Computed values

NiMnSe2 (space group P-3m1) was studied in r²SCAN shifted to the HSE06 gap, where its calculated absorption onset energy minus bandgap equals 0.39 eV, its threshold energy for direct absorption of 10 per micrometer equals 1.82 eV, its direct contribution to the absorption coefficient at 589 nm equals 26 per μm and its theoretical maximum power conversion efficiency of a 0.5 μm thick solar cell from direct absorption equals 20.7 %.

Hg₂CdF₈ (space group P1̄) was studied in r²SCAN+rVV10 shifted to the HSE06 gap, where its calculated absorption onset energy minus bandgap equals 0.19 eV, its threshold energy for direct absorption of 10 per micrometer equals 2.10 eV, its direct contribution to the absorption coefficient at 589 nm equals 11 per μm and its theoretical maximum power conversion efficiency of a 0.5 μm thick solar cell from direct absorption equals 16.9 %.

Within r²SCAN+rVV10 shifted to the HSE06 gap, BaS₂ (space group I4/mcm) is found to have a calculated absorption onset energy minus bandgap of 0.54 eV, a threshold energy for direct absorption of 10 per micrometer of 3.52 eV, a direct contribution to the absorption coefficient at 589 nm of 0.00 per μm and a theoretical maximum power conversion efficiency of a 0.5 μm thick solar cell from direct absorption of 4.3 %.

Zr₂O₃ (space group Pnma) was studied in r²SCAN shifted to the HSE06 gap, where its calculated absorption onset energy minus bandgap equals 0.61 eV, its threshold energy for direct absorption of 10 per micrometer equals 1.78 eV, its direct contribution to the absorption coefficient at 589 nm equals 41 per μm and its theoretical maximum power conversion efficiency of a 0.5 μm thick solar cell from direct absorption equals 15.0 %.

Within r²SCAN+rVV10 shifted to the HSE06 gap, CsRuSe₂ (space group C2/c) is found to have a calculated absorption onset energy minus bandgap of 0.29 eV, a threshold energy for direct absorption of 10 per micrometer of 1.40 eV and a theoretical maximum power conversion efficiency of a 0.5 μm thick solar cell from direct absorption of 23.1 %.

Fr₅AgO₂Se (space group P4/mmm) was studied in r²SCAN+rVV10 shifted to the HSE06 gap, where its calculated absorption onset energy minus bandgap equals 1.02 eV, its threshold energy for direct absorption of 10 per micrometer equals 3.21 eV, its direct contribution to the absorption coefficient at 589 nm equals 0.013 per μm and its theoretical maximum power conversion efficiency of a 0.5 μm thick solar cell from direct absorption equals 5.1 %.

YAlTe₂ (space group Pm) was studied in r²SCAN+rVV10 shifted to the HSE06 gap, where its calculated absorption onset energy minus bandgap equals 0.13 eV, its threshold energy for direct absorption of 10 per micrometer equals 1.07 eV, its direct contribution to the absorption coefficient at 589 nm equals 52 per μm and its theoretical maximum power conversion efficiency of a 0.5 μm thick solar cell from direct absorption equals 4.3 %.

LiAcBiH (space group P3m1) was studied in r²SCAN shifted to the HSE06 gap + spin-orbit coupling, where its calculated absorption onset energy minus bandgap equals 0.41 eV, its threshold energy for direct absorption of 10 per micrometer equals 2.08 eV, its direct contribution to the absorption coefficient at 589 nm equals 13 per μm and its theoretical maximum power conversion efficiency of a 0.5 μm thick solar cell from direct absorption equals 22.7 %.

Within r²SCAN+rVV10 shifted to the HSE06 gap, Sr₂HgP₂ (space group Cmc2₁) is found to have a calculated absorption onset energy minus bandgap of 0.26 eV, a threshold energy for direct absorption of 10 per micrometer of 2.08 eV, a direct contribution to the absorption coefficient at 589 nm of 10 per μm and a theoretical maximum power conversion efficiency of a 0.5 μm thick solar cell from direct absorption of 26.5 %.

Rb₂AgBr₃Cl (space group Amm2) was studied in r²SCAN+rVV10 shifted to the HSE06 gap, where its calculated absorption onset energy minus bandgap equals 0.09 eV, its threshold energy for direct absorption of 10 per micrometer equals 1.38 eV, its direct contribution to the absorption coefficient at 589 nm equals 0.00 per μm and its theoretical maximum power conversion efficiency of a 0.5 μm thick solar cell from direct absorption equals 21.9 %.

Rb3GaP2 (space group Ibam) was studied in r²SCAN+rVV10 shifted to the HSE06 gap, where its calculated absorption onset energy minus bandgap equals 0.25 eV, its threshold energy for direct absorption of 10 per micrometer equals 2.24 eV, its direct contribution to the absorption coefficient at 589 nm equals 8.4 per μm and its theoretical maximum power conversion efficiency of a 0.5 μm thick solar cell from direct absorption equals 25.1 %.

Na₃LiPu₃S₈ (space group R3̄m) was studied in r²SCAN shifted to the HSE06 gap, where its calculated absorption onset energy minus bandgap equals 0.13 eV, its threshold energy for direct absorption of 10 per micrometer equals 1.83 eV, its direct contribution to the absorption coefficient at 589 nm equals 18 per μm and its theoretical maximum power conversion efficiency of a 0.5 μm thick solar cell from direct absorption equals 28.3 %.